First-principles data

Crystal  Case  Theory  Remark  d(N_ads–Zr_surf), shortest [Å]  Δd_max(Si–N)/d0 upon adsorption [%]  Q_Bader(adsorbate) [e]
m-ZrO2(-111) hydroxylated with 4.5 bridging OH nm⁻²  bis(dimethylamino)dimethylsilane adsorbed, 1.33 nm² periodic slab model  r2SCAN+rVV10  includes a rearrangement of the surface  2.59  4  0.07